First-principles data

Formula	Case	Method	Remark	Substitution energy (H taken from gaseous ½ H2, Si returned to solid Si) [eV]	Segregation energy (from the like site 4.9 Å deep, negative if this site is favored) [eV]
H substituting for one Si atom in the top layer of the Ni/Si-terminated NiSi(111) surface	axes b < a < c, H sits at the side of the vacancy, whose formation is included	r²SCAN+rVV10 on rescaled rev-vdW-DF2 geometries	the same calculation in rev-vdW-DF2 missed its lab check on pure metals	0.65	-0.97